Calculated properties

crystal	symmetry	case	functional	remark	result
Sc2In3GaN6	C2/m, monoclinic	neutral indium vacancy (site 2 of 2), simulation box of 36 atoms	HSE06	doubtful: the cells may differ in a second way, such as a distortion that only some of them made, so their differences needn't come from the stated change	calculated maximum bandgap in the neighbourhood of the Fermi energy 1.252 eV; calculated E_LUMO − E_HOMO 0.000 eV
PdAg2F6	P-31m	neutral F vacancy, 27-atom cell	PBEsol	-	M_tot per cell 1 μB; largest on-site spin moment 0.425 μB